Computed values

MACE-MPA-0 (machine-learned potential) predicts that orthorhombic PbZnLa₂Si₂ in Imm2 (remark: doubtful: it relaxed to a cell whose proportions differ from the given one's by over 8%) has a formation energy per atom of -0.49 eV per atom.

r²SCAN predicts that tetragonal PbMg₂Ba in P4/mmm has a formation energy per atom of -0.11 eV per atom.